With PBEsol+D3(BJ), we obtain for Ga8S8Te3Se [Pmm2] (remark: doubtful: it includes the strain energy of another functional's geometry) an energy of mixing from Ga2S2Te and Ga2S2Se in the I41md structure of 2.379 meV/atom. Calculations on Ga8 S8 Se3 Te1 [Pmm2] with PBEsol+D3(BJ) (remark: doubtful: it includes the strain energy of another functional's geometry) yield an energy of mixing from Ga2S2Te and Ga2S2Se in the I41md structure of 1.937 meV/atom.